First-principles data

When the reactant complex of the gas-phase abstraction Ni(dmap)2 + OH → Ni(CH3N(CH3)CH2C(CH3)O)(dmap) + H2O (doublet; dmap: 1-dimethylamino-2-propoxide) is calculated with ωB97X-D3(BJ), the C-H distance (bond that the reaction breaks) is 1.11 Å, the C-H Mayer bond order (bond that the reaction breaks) is 0.90, the O-H distance (bond that the reaction forms) is 2.54 Å and the O-H Mayer bond order (bond that the reaction forms) is 0.00. When SiI3N(C(CH3)(NCH(CH3)2))(CH(CH3)2) adsorbed on Ni/Si-terminated NiSi(111) is calculated with rev-vdW-DF2 (remark: a lower, chelated state may have been missed), the shortest bond from adsorbate N to surface Si is 1.99 Å, the longest C-C bond length within the adsorbate is 1.53 Å, the longest C-N bond length within the adsorbate is 1.52 Å, the N-Si bond length within the adsorbate is 1.73 Å and the longest Si-I bond length within the adsorbate is 2.47 Å. When the bcc W(110) / 1 atomic plane of bcc Ta(110) / bcc W(110) junction (lowest layer listed first, strain within 2.7%, close-packed rows parallel) is calculated with r2SCAN + Landauer transport (remark: this method missed its lab check on sharp joins of pure metals; an idealized interface), the specific resistance is 0.792 fΩ m², the mean electron reflection probability is 38.2 % and the Landauer conductance per area is 0.4826 ×10¹⁵ S/m². We ran r2SCAN+rVV10 on the reaction O-H* + SiHCl3 → O-SiHCl2* + HCl on amorphous Al2O3 with 7.2 OH per 100 Å² of surface (lateral cell area: 1.11 nm²) (remark: this method missed its lab check on barriers; includes a surface proton's move; one patch of a glass that a learned potential made; other bonds change too; the slab has a lower form) and found that its activation barrier (from the adsorbed state) is 0.12 eV. When a surface Si atom (bonded to F and 3 Si; 1.5 Å below the surface's top heavy atom; one of 8 alike) of Si(100)-(2×1) with two F atoms per dimer, one at each end is calculated with HSE06 ΔSCF on r2SCAN+rVV10 geometries, the core-level Si 2p3/2 binding energy (from the vacuum level, calibrated to one measured line) is 106.81 eV and the core-level Si 2p3/2 binding-energy shift (relative to the substrate's own line) is 1.09 eV. When HCl adsorption on fluorinated bixbyite Y2O3(111), F coverage 9.3 nm⁻² (coverage 0.52 per nm², reacted: split into Cl (on Y) and H (on O), 1 Cl-H bond opened) is calculated with RPBE-D3//r2SCAN+rVV10 (remark: not checked against measurements; one of several forms of this termination; other products may be lower), the reactive adsorption energy from the gas (negative if exothermic) is -1.26 eV. When the gas-phase oxidative addition Ru(PhEt) + SiH4 → RuH(PhEt)(SiH3) (PhEt: ethylbenzene) is calculated with PBE0-D3(BJ)//ωB97X-D3(BJ) (ωB97X-V for some structures) (remark: the same calculation in ωB97M-V missed its lab check on transition metals' reaction enthalpies), the reaction enthalpy at 298 K is -182.4 kJ/mol. We ran HSE06-D3(BJ)//r2SCAN+rVV10 with a ωB97M-V cluster correction on the etch step (*O)3SiF + HCl(g) → (*O)2SiClF + *OH (HCl breaking the Si-O back bond) on a-SiO2 with a free-OH surface coverage of 1.4 groups/nm² (1.45 nm² slab cell, reaction at the Si with starting bonds of 1.58 Å to F and 1.63, 1.63 and 1.65 Å to O, of which the 1.65 Å one is cleaved) (remark: not checked against measurements; one patch of a glass that a learned potential made; one site of one small amorphous model; the surface is metastable, as it has a lower form) and found that its adsorption energy before reaction (negative if bound) is -0.40 eV. We ran DFT (r2SCAN) on an O atom (bonded to 2 In and 2 Zn; 3.67 Å from the defect) (the lower in coupling of 2 such) at interstitial H (charge -1; as H on metal; nearest metals Zn at 1.6 Å, In at 2.0 Å, Zn at 2.8 Å, Zn at 3.5 Å and Zn at 3.6 Å) in amorphous In-Ga-Zn-O (In:Ga:Zn = 2:1:2) (remark: such values missed their lab check; a learned potential made the glass; usually not the lowest form at this charge; the sign means little, as η is near 1) and found that its quadrupole coupling C_Q of ¹⁷O is 2.58 MHz and its field-gradient asymmetry η is 0.91. When the reaction CH3CHCHC* → CH2CHCHC* + H* on Al-terminated Al3Ti(110) is calculated with optB88-vdW//rev-vdW-DF2 (remark: not checked against measurements), the reaction energy (each species adsorbed separately) is 0.31 eV. We ran rev-vdW-DF2 on the reaction Al(iPr-amd)(C2H5)2* → Al(iPr-amd)(C2H5)* + C2H5* on Al-terminated θ-CuAl2(001) (iPr-amd: N,N'-diisopropylacetamidinate) and found that its Al-C distance in the transition state (breaking bond) is 2.68 Å, its magnitude of the transition state's imaginary frequency (rigid slab) is 66 cm-1, its net Bader charge on the adsorbate in the transition state is -1.87 e and its zero-point correction to the forward barrier is -0.02 eV. When Zn on Ga's site next to Zn on Ga's site in InGaZnO4 (P2/m) (Ga and Zn ordered in rows, charge 0, spin 1, about C2h symmetry, nucleus: In with 6 O at 2.15 to 2.21 Å, 4.62 Å from the atom with the most spin, mean of 4 alike) is calculated with hybrid DFT (HSE06), the quadrupole coupling eQVzz/h of ¹¹⁵In is 156 MHz, the field-gradient asymmetry η is 0.58 and the net spin on the atom (in its Voronoi cell) is 0.000 electrons. When the gas-phase ion-pair formation e⁻ + AlMe(SiMe3) → Al(SiMe3)⁺ + CH3⁻ + e⁻ is calculated with ωB97M-V//ωB97X-D3(BJ) (remark: not checked against measurements), the thermochemical threshold energy at 0 K is 8.56 eV. When the reaction 15/2 Cu(s) + Si2H6(g) → 1/2 Cu15Si4(s) + 3 H2(g) is calculated with optB88-vdW//rev-vdW-DF2 (remark: not checked against measurements), the electronic reaction energy is -0.63 eV, the reaction free energy with each gas at 1 bar (200 °C) is -1.78 eV, the reaction free energy with each gas at 1 bar (300 °C) is -1.99 eV and the reaction free energy with each gas at 1 bar (400 °C) is -2.20 eV. When the band of the up-and-down vibration of H bonded to three Ru (one mode per cell) at the reacting site before the step F* + H* → HF (earlier: HF dissociates at a bond to H) on bare (0001)-oriented Ru (lateral cell size 1.0 nm²) is calculated with DFT (PBEsol) (remark: such values missed their lab check in r2SCAN+rVV10), the harmonic wavenumber is 1129 cm-1. We ran harmonic transition-state theory on r2SCAN+rVV10//rev-vdW-DF2 on the reaction cyclo[CH2CH2CH2CH2CH2CH]* → cyclo[CH2CH2CH2CH2CHCH]* + H* on W(110) (remark: the same calculation in rev-vdW-DF2 missed its lab check on barriers) and found that its log10 of the forward rate constant in s⁻¹ (200 °C) is 13.0, its log10 of the forward rate constant in s⁻¹ (300 °C) is 13.0, its log10 of the forward rate constant in s⁻¹ (400 °C) is 13.0 and its log10 of the backward rate constant in s⁻¹ (300 °C, per site at unit coverages) is 2.3.